1. hydroxylated (101) face of α-cristobalite SiO2 with 4.9 OH nm⁻² present as single silanols, band of the Si-O stretch of OH bonded to Si (mixed with the bend of OH bonded to Si; motion of the slab's own bonds; 5 modes per cell) at the reacting site before the step O-H* + Ru(EtCp)(dmpd) → O-Ru(dmpd)* + EtCpH (dmpd = 2,4-dimethylpentadienyl), A_cell = 1.6 nm²: GGA-PBEsol mean length of the stretching bonds 1.641 Å